DFT results

- WC-type MoC, Gd substitutional on Mo, substitution level 1/18: r²SCAN density of states within about 0.4 eV of the Fermi level 0.327 states/eV per atom, spin polarisation near the Fermi level -4.45 %, net spin moment of the cell 7.651 μB, largest spin moment on one atom 6.932 μB
- NbW3Se8 in Imm2: HISS density of states within about 0.4 eV of the Fermi level 0.189 states/eV per atom